Computed values

monoclinic VW23Rh48 (space group Pm) was studied in DFT-r2SCAN, where its mean atomic volume equals 14 Å^3/atom.